Within r2SCAN meta-GGA, a free-standing wire, 0.82 nm across and running along [0001], of Al3Pd2 (space group P-3m1, trigonal) (17-atom Al10Pd7 repeat unit, axial transport at 300 K) (remark: not checked against measurements) is found to have a ballistic conductance of 4.03 G₀, a ballistic conductance per cross-sectional area of 0.597 ×10¹⁵ S/m², a ratio to the bulk's ballistic conductance per area of 1.37 and a ratio to the bulk's conductivity (at the same constant relaxation time) of 0.999.

A free-standing wire, 2 nm across and running along [111], of AlIr (space group Pm-3m, cubic) (122-atom Al61Ir61 repeat unit, axial transport at 300 K) was studied in r2SCAN meta-GGA (remark: not checked against measurements), where its ballistic conductance (Fermi level shifted by -0.2 eV) equals 7.58 G₀, its ballistic conductance (Fermi level shifted by -0.1 eV) equals 8.07 G₀, its ballistic conductance (Fermi level shifted by +0.1 eV) equals 12.6 G₀ and its ballistic conductance (Fermi level shifted by +0.2 eV) equals 15.4 G₀.

A free-standing wire, 0.61 nm across and running along [111], of hafnium nitride (space group Fm-3m, cubic) (20-atom Hf10N10 repeat unit, axial transport at 300 K) was studied in PBEsol on rescaled r2SCAN geometries (remark: not checked against measurements; partly reconstructed from the ideal cut; another spin state competes), where its ballistic conductance (Fermi level shifted by -0.2 eV) equals 0.494 G₀, its ballistic conductance (Fermi level shifted by -0.1 eV) equals 0.227 G₀, its ballistic conductance (Fermi level shifted by +0.1 eV) equals 0.362 G₀ and its ballistic conductance (Fermi level shifted by +0.2 eV) equals 0.779 G₀.

Within PBEsol + non-self-consistent spin-orbit coupling on rescaled r2SCAN geometries, a free-standing 0.48 nm diameter [100] nanowire of AuAl2 (space group Fm-3m) (6 atoms per repeat, as Al4Au2, 300 K, current along the wire) (remark: not checked against measurements) is found to have a ballistic conductance (Fermi level shifted by -0.2 eV) of 1.91 G₀, a ballistic conductance (Fermi level shifted by -0.1 eV) of 1.53 G₀, a ballistic conductance (Fermi level shifted by +0.1 eV) of 0.940 G₀ and a ballistic conductance (Fermi level shifted by +0.2 eV) of 1.41 G₀.

A free-standing wire, 0.43 nm across and running along [2-1-10], of IrAl3 (space group P6_3/mmc, hexagonal) (4-atom Al3Ir repeat unit, axial transport at 300 K) was studied in PBEsol on rescaled r2SCAN geometries (remark: not checked against measurements; run without spin, though it may be magnetic), where its ballistic conductance (Fermi level shifted by -0.2 eV) equals 1.01 G₀, its ballistic conductance (Fermi level shifted by -0.1 eV) equals 1.11 G₀, its ballistic conductance (Fermi level shifted by +0.1 eV) equals 1.95 G₀ and its ballistic conductance (Fermi level shifted by +0.2 eV) equals 1.87 G₀.

Within RPBE on rescaled r2SCAN geometries, a free-standing 0.42 nm diameter [111] nanowire of TaN (space group Fm-3m) (10 atoms per repeat, as Ta5N5, 300 K, current along the wire) (remark: not checked against measurements) is found to have a ballistic conductance (Fermi level shifted by -0.2 eV) of 0.189 G₀, a ballistic conductance (Fermi level shifted by -0.1 eV) of 0.0044 G₀, a ballistic conductance (Fermi level shifted by +0.1 eV) of 0.0029 G₀ and a ballistic conductance (Fermi level shifted by +0.2 eV) of 0.122 G₀.

A free-standing wire, 1.05 nm across and running along [100], of HfAl3 (space group I4/mmm, tetragonal) (D022, Al15Hf5 per repeat unit (20 atoms), T = 300 K, conduction along the nanowire axis) was studied in PBEsol on rescaled r2SCAN geometries (remark: not checked against measurements; partly reconstructed from the ideal cut), where its ballistic conductance (Fermi level shifted by -0.2 eV) equals 5.81 G₀, its ballistic conductance (Fermi level shifted by -0.1 eV) equals 6.12 G₀, its ballistic conductance (Fermi level shifted by +0.1 eV) equals 6.48 G₀ and its ballistic conductance (Fermi level shifted by +0.2 eV) equals 6.45 G₀.

A free-standing 1.03 nm diameter [100] nanowire of ZrN (space group Fm-3m) (32 atoms per repeat, as Zr16N16, 300 K, current along the wire) was studied in RPBE on rescaled r2SCAN geometries (remark: not checked against measurements), where its ballistic conductance (Fermi level shifted by -0.2 eV) equals 8.84 G₀, its ballistic conductance (Fermi level shifted by -0.1 eV) equals 9.35 G₀, its ballistic conductance (Fermi level shifted by +0.1 eV) equals 10.6 G₀ and its ballistic conductance (Fermi level shifted by +0.2 eV) equals 11.9 G₀.

A free-standing wire, 0.42 nm across and running along [110], of tantalum carbide (space group Fm-3m, cubic) (4-atom Ta2C2 repeat unit, axial transport at 300 K) was studied in RPBE on rescaled r2SCAN geometries (remark: not checked against measurements; very sensitive to the Fermi level), where its ballistic conductance equals 0.733 G₀, its ballistic conductance per cross-sectional area equals 0.397 ×10¹⁵ S/m², its ratio to the bulk's ballistic conductance per area equals 0.375, its ratio to the bulk's conductivity (at the same constant relaxation time) equals 0.155 and its share of the ballistic conductance in the majority spin channel equals 100 %.

Within RPBE on rescaled r2SCAN geometries, a free-standing wire, 1.94 nm across and running along [110], of nickel monoaluminide (space group Pm-3m, cubic) (102-atom Al51Ni51 repeat unit, axial transport at 300 K) (remark: not checked against measurements) is found to have a ballistic conductance (Fermi level shifted by -0.2 eV) of 23.8 G₀, a ballistic conductance (Fermi level shifted by -0.1 eV) of 22.9 G₀, a ballistic conductance (Fermi level shifted by +0.1 eV) of 22.9 G₀ and a ballistic conductance (Fermi level shifted by +0.2 eV) of 25.1 G₀.

Within r2SCAN meta-GGA, a free-standing wire, 0.43 nm across and running along [001], of titanium trialuminide (space group I4/mmm, tetragonal) (D022, Al6Ti2 per repeat unit (8 atoms), T = 300 K, conduction along the nanowire axis) (remark: not checked against measurements; partly reconstructed from the ideal cut; magnetic here, unlike the bulk, perhaps spuriously; another spin state competes) is found to have a ballistic conductance of 2.00 G₀, a ballistic conductance per cross-sectional area of 1.06 ×10¹⁵ S/m², a ratio to the bulk's ballistic conductance per area of 2.12, a ratio to the bulk's conductivity (at the same constant relaxation time) of 3.94 and a share of the ballistic conductance in the majority spin channel of 25 %.

A free-standing 0.61 nm diameter [0001] nanowire of Cu2Al3 (space group P-3m1) (10 atoms per repeat, as Al6Cu4, 300 K, current along the wire) was studied in PBEsol on rescaled r2SCAN geometries (remark: not checked against measurements; partly reconstructed from the ideal cut), where its ballistic conductance (Fermi level shifted by -0.2 eV) equals 3.71 G₀, its ballistic conductance (Fermi level shifted by -0.1 eV) equals 1.17 G₀, its ballistic conductance (Fermi level shifted by +0.1 eV) equals 0.484 G₀ and its ballistic conductance (Fermi level shifted by +0.2 eV) equals 2.61 G₀.

A free-standing wire, 0.96 nm across and running along [111], of AlOs (space group Pm-3m, cubic) (28-atom Al14Os14 repeat unit, axial transport at 300 K) was studied in PBEsol on rescaled r2SCAN geometries (remark: not checked against measurements; functionals differ widely on its moments), where its ballistic conductance equals 6.90 G₀, its ballistic conductance per cross-sectional area equals 0.737 ×10¹⁵ S/m², its ratio to the bulk's ballistic conductance per area equals 0.529, its ratio to the bulk's conductivity (at the same constant relaxation time) equals 0.155 and its share of the ballistic conductance in the majority spin channel equals 46 %.

A free-standing wire, 0.84 nm across and running along [001], of rhodium silicide (space group Pnma, orthorhombic) (26-atom Rh13Si13 repeat unit, axial transport at 300 K) was studied in r2SCAN meta-GGA (remark: not checked against measurements; partly reconstructed from the ideal cut), where its ballistic conductance (Fermi level shifted by -0.2 eV) equals 2.60 G₀, its ballistic conductance (Fermi level shifted by -0.1 eV) equals 3.23 G₀, its ballistic conductance (Fermi level shifted by +0.1 eV) equals 2.22 G₀ and its ballistic conductance (Fermi level shifted by +0.2 eV) equals 1.15 G₀.

A free-standing wire, 0.45 nm across and running along [2-1-10], of rhenium (space group P6_3/mmc, hexagonal) (3 atoms per unit cell, T = 300 K, transport along the wire axis) was studied in RPBE on rescaled r2SCAN geometries (remark: not checked against measurements; functionals differ widely on its moments), where its ballistic conductance equals 4.02 G₀, its ballistic conductance per cross-sectional area equals 1.91 ×10¹⁵ S/m², its ratio to the bulk's ballistic conductance per area equals 1.74 and its ratio to the bulk's conductivity (at the same constant relaxation time) equals 1.46.

Within r2SCAN meta-GGA, a free-standing wire, 1.26 nm across and running along [111], of titanium nitride (space group Fm-3m, cubic) (96-atom Ti48N48 repeat unit, axial transport at 300 K) (remark: not checked against measurements; magnetic here, unlike the bulk, perhaps spuriously) is found to have a ballistic conductance (Fermi level shifted by -0.2 eV) of 4.91 G₀, a ballistic conductance (Fermi level shifted by -0.1 eV) of 5.43 G₀, a ballistic conductance (Fermi level shifted by +0.1 eV) of 5.19 G₀ and a ballistic conductance (Fermi level shifted by +0.2 eV) of 5.17 G₀.